Simulation summary

At the r2SCAN+rVV10 on rescaled PBEsol geometries level, a large monolayer island on the (10-10) surface of Co (space group P63/mmc) (unreconstructed, Wulff shape at 0 K from the step along [-12-10] and the step along [0001]) (remark: this method missed its lab check) shows a maximum-to-minimum width ratio of the island of 1.46, a L$_{step}$/L$_{total}$ for island edges along [$\bar{1}$2$\bar{1}$0] of 48 % and a L$_{step}$/L$_{total}$ for island edges along [0001] of 52 %.
According to PBEsol, a large 1-ML-high island on the (111)-oriented surface of Ni (nickel) (space group Fm$\bar{3}$m) (unreconstructed, Wulff shape at 0 K from the A step (close-packed, with a square microfacet), the B step (close-packed, with a triangular microfacet) and the open step along [11-2]) (remark: the same calculation in r2SCAN+rVV10 missed its lab check) has a maximum-to-minimum width ratio of the island of 1.15, a proportion of the island's total edge length formed by A-type steps of 44 %, a proportion of the island's edge length made up of B-type steps of 54 % and a proportion of the island's total edge length formed by [11$\bar{2}$]-oriented open steps of 2 %.